Within r2SCAN+rVV10, trigonal aluminium sulfide in P3m1, no. 156 is found to have a volume of 20 Å3/atom.

cubic CuPbBi in F-43m, no. 216 (under 3 GPa) was studied in CHGNet 0.3.0 (machine-learned potential), where its volume equals 24 Å3/atom.

orthorhombic HfMoGe in Pnma, no. 62 was studied in BLYP, where its volume equals 18 Å3/atom.

tetragonal CaScTiPt2 in I-4m2, no. 119 was studied in PET-OMAD-S (machine-learned potential), where its volume equals 21 Å3/atom.